At the DFT-LDA level, a bilayer of WSSe (Se-W-S from the bottom) on WSSe (S-W-Se from the bottom) midway between AbA BaB and AbA CbC stacking (sites lettered from the bottom, anions in capitals) (remark: not checked against measurements) shows an energy relative to AbA BaB stacking of 34.46 meV per unit cell and an interlayer spacing between the facing atomic planes of 3.310 Å.
At the rev-vdW-DF2 level, a bilayer of WSSe (S-W-Se from the bottom) on MoSe2 in AbA AcA stacking (sites lettered from the bottom, anions in capitals, strained to a common lattice) (remark: not checked against measurements; sensitive to the choice of valence shells) shows an energy relative to AbA BaB stacking of 72.71 meV per unit cell and an interlayer spacing between the facing atomic planes of 3.675 Å.